Calculated properties

- Al2As6Ga5InP2 [Fmm2], under biaxial strain of -3% in the (001) plane: PET-OMat-S (machine-learned potential) strain-induced change in total energy 14.00 meV/atom, direction-averaged in-plane stress σ_ip (positive for tension) -3.329 GPa
- TeZn [P42/mnm], +3% shear deformation between [110] and [001]: PET-OMat-S (machine-learned potential) strain-induced change in total energy 1.577 meV/atom, shear stress 0.545 GPa
- AsTa [I41md], +3.6% shear deformation between [110] and [001]: SOGGA strain-induced change in total energy 5.956 meV/atom, shear stress 3.294 GPa
- Ag3CoSc4 [P4/mmm], uniaxially strained by +2.4% along [001]: PBEsol strain-induced change in total energy 1.402 meV/atom, uniaxial stress (tension positive) 1.221 GPa
- O6Se2Zr [P-3m1], under biaxial strain of +3% in the (0001) plane: MACE-MPA-0+D3(BJ) (machine-learned potential) strain-induced change in total energy 14.95 meV/atom, direction-averaged in-plane stress σ_ip (positive for tension) 4.906 GPa
- TaRuCo2 [I4/mmm], +1.6% biaxial strain in the (001) plane, other dimensions held: PET-OMat-S (machine-learned potential) strain-induced change in total energy 10.97 meV/atom, direction-averaged in-plane stress σ_ip (positive for tension) 8.123 GPa
- O4TiZn2 [P4322], under biaxial strain of -0.75% in the (001) plane: PET-OMat-S (machine-learned potential) strain-induced change in total energy 0.723 meV/atom, direction-averaged in-plane stress σ_ip (positive for tension) -1.397 GPa
- CoHfSi [Pnma], +5.4% shear deformation between [001] and [100]: PET-OMAD-S (machine-learned potential) strain-induced change in total energy 13.25 meV/atom, shear stress 5.554 GPa
- Rb2CuNiCl6 [P-3m1], +2% biaxial strain in the (0001) plane, other dimensions held: PBEsol (remark: doubtful) strain-induced change in total energy 2.291 meV/atom, direction-averaged in-plane stress σ_ip (positive for tension) 0.817 GPa
- monoclinic FeNbO4 [P2/c], under biaxial strain of +2% in the (001) plane: MACE-MPA-0 (machine-learned potential) strain-induced change in total energy 7.565 meV/atom, direction-averaged in-plane stress σ_ip (positive for tension) 5.132 GPa
- Ta4VW [C2/m], +0.75% shear deformation between [010] and [001]: PET-OMAD-S (machine-learned potential) strain-induced change in total energy 0.097 meV/atom, shear stress 0.232 GPa
- SC16 AsGa [Pa-3], uniaxially strained by -1.5% along [111]: PET-MAD-S 1.6 (machine-learned potential) strain-induced change in total energy 1.708 meV/atom, uniaxial stress (tension positive) -1.754 GPa
- CuNbO3 [C2/m], +1.5% uniaxial strain along [100]: SevenNet-0 (machine-learned potential) strain-induced change in total energy 0.533 meV/atom, uniaxial stress (tension positive) 0.783 GPa
- Nb2O6Sn [C2/c], under biaxial strain of +4.5% in the (001) plane: r2SCAN (remark: doubtful) strain-induced change in total energy 33.15 meV/atom
- Si [C2/m], under biaxial strain of +2.4% in the (010) plane: Stillinger-Weber (force field) strain-induced change in total energy 12.26 meV/atom, direction-averaged in-plane stress σ_ip (positive for tension) 3.757 GPa
- Co4CuTa [F-43m], under biaxial strain of +3% in the (001) plane: PBEsol strain-induced change in total energy 21.90 meV/atom, direction-averaged in-plane stress σ_ip (positive for tension) 9.612 GPa
- CrB-type BV [Cmcm], uniaxially strained by -0.75% along [100]: SevenNet-0 (machine-learned potential) strain-induced change in total energy 0.348 meV/atom, uniaxial stress (tension positive) -1.583 GPa
- Ga6NP5 [P3m1], under biaxial strain of -0.5% in the (0001) plane: PBEsol strain-induced change in total energy 0.762 meV/atom, direction-averaged in-plane stress σ_ip (positive for tension) -1.020 GPa
- Sn3O4 [P21/c], -3% biaxial strain in the (100) plane: rev-vdW-DF2 strain-induced change in total energy 14.89 meV/atom, direction-averaged in-plane stress σ_ip (positive for tension) -4.556 GPa
- anatase O2Ti [I41/amd], under biaxial strain of -1% in the (001) plane: GFN1-xTB (tight binding) strain-induced change in total energy 1.402 meV/atom, direction-averaged in-plane stress σ_ip (positive for tension) -2.188 GPa
- YSc2S3 [P-3m1], -2% uniaxial strain along [11-20]: MACE-MPA-0 (machine-learned potential) strain-induced change in total energy 2.559 meV/atom, uniaxial stress (tension positive) -2.223 GPa
- rutile O2Sn [P42/mnm], uniaxially strained by +0.8% along [110]: r2SCAN+rVV10 strain-induced change in total energy 0.873 meV/atom, uniaxial stress (tension positive) 2.892 GPa
- GeSi2Sn [Pmm2], under biaxial strain of +3% in the (001) plane: r2SCAN strain-induced change in total energy 16.53 meV/atom, direction-averaged in-plane stress σ_ip (positive for tension) 3.595 GPa
- Fe5Si [P-3m1], -0.5% biaxial strain in the (0001) plane: r2SCAN+rVV10 (remark: doubtful) strain-induced change in total energy 0.741 meV/atom, direction-averaged in-plane stress σ_ip (positive for tension) -2.097 GPa
- IrO4W [I41md], uniaxially strained by -1.6% along [100]: CHGNet 0.3.0 (machine-learned potential) strain-induced change in total energy 2.623 meV/atom, uniaxial stress (tension positive) -4.516 GPa
- In3Al2N2P3 [R3m], -1% biaxial strain in the (0001) plane: PET-MAD-S 1.6 (machine-learned potential) strain-induced change in total energy 2.495 meV/atom, direction-averaged in-plane stress σ_ip (positive for tension) -2.041 GPa
- CuMnO2 [P-1], under biaxial strain of -1% in the (001) plane: SevenNet-0 (machine-learned potential) strain-induced change in total energy 1.105 meV/atom, direction-averaged in-plane stress σ_ip (positive for tension) -1.492 GPa
- La2Au4Zn2AlGa [C222], +1.8% shear strain between [100] and [010]: HSE06 strain-induced change in total energy 0.705 meV/atom, shear stress 0.569 GPa
- O4TiZr [P21], +3.38% shear deformation between [010] and [001]: r2SCAN strain-induced change in total energy 3.182 meV/atom, shear stress 2.893 GPa
- AgSr5 [P4/mmm], biaxially strained by +2% in the (100) plane, cell otherwise fixed: HISS (remark: doubtful) strain-induced change in total energy 4.161 meV/atom
- Cs2O6RbRh [Fm-3m], under biaxial strain of -1% in the (001) plane: r2SCAN strain-induced change in total energy 1.394 meV/atom, direction-averaged in-plane stress σ_ip (positive for tension) -1.028 GPa
- GeMg4O8Si [F-43m], under biaxial strain of +0.75% in the (001) plane: rigid-ion Morse (force field) strain-induced change in total energy 0.967 meV/atom, direction-averaged in-plane stress σ_ip (positive for tension) 2.025 GPa